{"formula": "anatase TiO2", "case": "(100) film at -3% biaxial strain, space group Imma, the ideal anatase cell's axes, single domain at 0 K and fixed strain", "xc": "LDA", "remark": "the same calculation in r2SCAN+rVV10 missed its lab check; its symmetry isn't settled", "permittivity between fields of ±1 MV/cm (normal to the film)": 92.1, "polarization induced by 1 MV/cm (normal to the film) [μC/cm²]": 8.07, "energy density stored at 1 MV/cm (normal to the film) [J/cm³]": 3.90}
{"formula": "anatase TiO2 with 4 In for Ti and 2 O vacancies in 8 formula units", "case": "lowest arrangement found, stress-free, space group C2/m, the ideal anatase cell's axes a ≤ b, single domain at 0 K and fixed strain", "xc": "PBEsol", "remark": "the same calculation in r2SCAN+rVV10 missed its lab check; the anatase cell is partly reconstructed", "permittivity between fields of ±1 MV/cm (along c)": 16.0, "polarization induced by 1 MV/cm (along c) [μC/cm²]": 1.33, "energy density stored at 1 MV/cm (along c) [J/cm³]": 0.67}